r²SCAN+rVV10 gives the (110) facet of antiperovskite Ca3SnO (space group Pm-3m, No. 221) an ionization energy of 1.9 eV.